| Formula | Symmetry | System | Functional | Remark | Result |
|---|---|---|---|---|---|
| Zr diffusion along the symmetrical [1-10] tilt boundary (Σ = 3, (111) boundary plane) in face-centred cubic Al | - | - | PBEsol | the same calculation in r2SCAN missed its lab check | segregation energy, E_seg, with respect to the most stable bulk site in Al (negative for attraction) -0.24 eV |
| low-density a-InGaZnO4 (ρ = 5.53 g/cm³) | - | O atom (bonded to 1 In, 1 Ga and 2 Zn; 3.60 Å from the defect) at two interstitial H from a split H2 (charge 0; as one H on metal and a hydroxyl; the metals nearest to either H are Zn at 1.6 Å, Ga at 2.4 Å, Zn at 2.5 Å, Ga at 2.6 Å and Zn at 2.7 Å) | HSE06 on r2SCAN geometries | such values missed their lab check; a learned potential made the glass | ¹⁷O QCC (C_Q) 3.87 MHz |
| clean AlN(10-10) surface | - | N atom (bonded to N, and to N of the surface) of intact adsorbed N2O, coverage 1.08 × 10¹⁴ cm⁻² | PBEsol ΔSCF on r2SCAN+rVV10 geometries | not checked against measurements | chemical shift ΔE_b of the nitrogen 1s binding energy relative to nitrogen bonded to nitrogen in N2O vapour -3.49 eV |
| non-crystalline In–Ga–Zn oxide with [In]:[Ga]:[Zn] = 2:1:3 | - | O atom (bonded to 2 In and 2 Zn; 3.30 Å from the defect) at an O vacancy holding one H (charge -1; as H on metal; the missing O was bonded to 1 In and 3 Zn; nearest metals In at 1.6 Å, Zn at 2.0 Å, Zn at 2.0 Å, Zn at 2.2 Å and Zn at 3.1 Å) | LAK on r2SCAN geometries | such values missed their lab check; a learned potential made the glass; it may ionize in a larger cell; metals trap two of the electrons, and in HSE06 such forms are almost never as stable as charge +1; the sign means little, as η is near 1 | ¹⁷O QCC (C_Q) -2.29 MHz |
| Ru | Fm-3m | relaxed [111] tensile loading at a fixed hydrostatic pressure of 4 GPa, with the pressurized crystal as the stress and strain reference | r2SCAN | not checked against measurements; approximate; only a few wavevectors were tested | critical true stress σ_c (phonon instability occurs first) 21.5 GPa; relative elongation ΔL/L_0 at the first loss of stability 3.8 % |
| zirconium silicide (ZrSi2) | Cmcm | O at a vacancy trap on the Zr sublattice, relative to the defect-free crystal, O adjacent to 2 Si, H2O as O source and H2 as by-product, pure Zr as reservoir for the removed Zr | RPBE on rescaled r2SCAN geometries | not checked against measurements | dissolution energy neglecting zero-point vibrations 4.14 eV; solution energy with zero-point vibrational energy (ZPVE) evaluated at the r2SCAN level 3.94 eV |
| V_O + NH complex near the a-SiO2/a-InGaZnO4 interface | - | in the amorphous SiO2, 0.3 Å away from interface 1 | HISS | one site in one model; a nearby site is lower; a lower state of another sort isn't counted; the passivant doesn't stay bonded at the defect; includes a wider rearrangement of the stack; an unsure charge correction; not checked against measurements | NH binding energy referenced to the free radical (E_F at the valence band edge E_V of amorphous InGaZnO4, positive if favorable) 9.96 eV |
| amorphous In-Zn oxide (In:Zn = 1:1) | - | O atom (bonded to 4 In; 2.40 Å from the defect) at an O vacancy (charge +2; the missing O was bonded to 4 In; nearest metals In at 2.2 Å, In at 2.3 Å, In at 2.4 Å, In at 2.8 Å and Zn at 3.2 Å) | HSE06 on r2SCAN geometries | such values missed their lab check; a learned potential made the glass | ¹⁷O QCC (C_Q) 1.07 MHz |